formula & space group & functional & shear modulus × atomic spacing / surface energy (RPA) \\
\hline
scandium nickel aluminum germanide (Sc$_{2}$NiAl$_{4}$Ge$_{2}$) & I4/mmm, no. 139 & derived from VASP (r²SCAN), and from the RPA on the lowest face (on RPBE's orbitals, with r²SCAN's relaxation) & 13.2 \\
CoAl$_{3}$ intermetallic & C2/m, no. 12 & derived from our DFT code (r²SCAN), and from the RPA on the lowest face (on RPBE's orbitals, with r²SCAN's relaxation) & 13.3 \\
iron aluminum silicide (Fe$_{3}$AlSi$_{2}$) & P4/mmm, no. 123 & derived from our DFT code (r²SCAN), and from the RPA on the lowest face (on RPBE's orbitals, with r²SCAN's relaxation) & 15.0 \\